DFT results

We ran r²SCAN+rVV10 on a (140)-oriented surface of Hf3W5Se10Cl6F6 (No. 38) (remark: perhaps lowered by a distortion) and found that its surface energy γ is 1.0 J/m^2. We ran rev-vdW-DF2 on Ga8SbBr8Cl7 (No. 5) and found that its formation energy is -0.8 eV atom⁻¹. We ran r2SCAN on La47MgNi15C (Cm) and found that its ρ_calc is 6.42 g/cm³, its ΔE vs. competing phases is 20 meV atom⁻¹, its E_coh is 4.28 eV atom⁻¹ and its Fermi-level density of states is 1.02 per eV per atom. When BaCu2O4 (No. 65) is calculated with r²SCAN+rVV10, the volume is 15 Å3/atom. We ran r²SCAN+rVV10 on KLiAgSbS4 (P-421m) and found that its shear modulus of elasticity is 14 GPa and its E-modulus is 38 GPa. We ran HSE06 on Zn15Hf16RuO48 (No. 1) and found that its calculated electronic band gap is 2.9 eV. When La6Ge2RuS14 (No. 143) is calculated with r²SCANh, the formation energy is -1.9 eV atom⁻¹. We ran r2SCAN on Ac3AsS3 (R3c) and found that its ρ_calc is 7.31 g/cm³, its ΔE vs. competing phases is 4 meV atom⁻¹ and its E_coh is 5.50 eV atom⁻¹. When InAsO3 (Pnma) is calculated with G0W0 with spin-orbit coupling, the calculated electronic band gap is 3.9 eV. We ran HSE06 on SrB5C2N2H3 (No. 8) and found that its magnetization M is 0.0 μB/atom. We ran r2SCAN on MnNi2Pd3 (No. 164) and found that its largest atom-resolved magnetic moment is 4.03 μ_B, its spontaneous magnetization is 0.94 T, its abs((N_↑ − N_↓)/(N_↑ + N_↓)) at E_F is 55 % and its ferromagnetic stabilization energy relative to the lowest competing magnetic order is 6.5 meV per magnetic atom. When Cu15IrB16S32 (No. 81) is calculated with r²SCANh, the calculated electronic band gap is 1.5 eV. When AcPdIn (No. 62) is calculated with r2SCAN, the shear modulus of elasticity is 24 GPa and the E-modulus is 65 GPa. We ran r²SCAN+rVV10 on a (10-1)-oriented surface of TaOI3 (No. 11) and found that its ionization energy is 5.7 eV. We ran r2SCAN on Ca3CdO4 (I4/mmm) and found that its incompressibility is 123 GPa. When Mg5PdCd4Si10P20 (No. 82) is calculated with G0W0 with spin-orbit coupling, the calculated electronic band gap is 1.1 eV. When K3IrO5 (No. 1) is calculated with r2SCAN, the shear modulus of elasticity is 14 GPa and the E-modulus is 36 GPa. When Zn3BeTe4 (No. 121) is calculated with G0W0@r²SCAN (with r²SCAN's spin-orbit coupling added), the calculated minimum direct band gap (G0W0+SOC) is 2.82 eV and the calculated G₀W₀+SOC gap difference E_g(direct) − E_g(fundamental) is 0.00 eV. When ScHfRe3Al (No. 160) is calculated with r2SCAN, the ρ_calc is 13.19 g/cm³, the ΔE vs. competing phases is 29 meV atom⁻¹, the E_coh is 6.57 eV atom⁻¹ and the Fermi-level density of states is 0.50 per eV per atom. When a (001)-oriented surface of TaMo5HTe8 (No. 2) (slab: large) is calculated with r2SCAN, the r²SCAN ΔE_ads(C) is 3.48 eV. We ran r2SCAN on a (101)-oriented surface of Ti2VBC2 (No. 63) and found that its vacuum work function is 4.3 eV. We ran r2SCAN on a (11-2)-oriented surface of Al39AsP40 (No. 8) and found that its surface energy γ is 0.9 J/m^2. When Zn2Be3GeSi4N10 (No. 26) is calculated with HSE06, the magnetization M is 0.0 μB/atom. When MnHg (Pm-3m) is measured, the ordered moment is 3.7 μB (powder, for Mn, neutron diffraction). When B2 MnHg is calculated with r2SCAN, the largest atom-resolved magnetic moment is 4.25 μ_B, the spontaneous magnetization is 0.00 T, the abs((N_↑ − N_↓)/(N_↑ + N_↓)) at E_F is 0.00 % and the ferromagnetic stabilization energy relative to the lowest competing magnetic order is -56.1 meV per magnetic atom.